## AlSi₃As₄ in P4₃32, #212
DFT-HSE06 results
formation energy from the elements: -0.13 eV atom⁻¹

## ordered Ba₀.₇₅Sr₀.₂₅O₂ in R3̄, #148
r²SCAN+rVV10 results
formation energy from the elements: -1.99 eV atom⁻¹